First-principles data

* Ti4NbTe8 [C2/m]: PBEsol+DMFT at 600 K with a fixed double counting, paramagnetic DMFT gap in the paramagnetic phase 0.0 eV, DMFT mass renormalization 1.46, Sommerfeld constant per formula unit calculated within DMFT 46.2 mJ/(mol K²), largest instantaneous local magnetic moment along one axis from DMFT 1.88 μB, largest persistent on-site moment along one axis in the paramagnetic DMFT solution 0.73 μB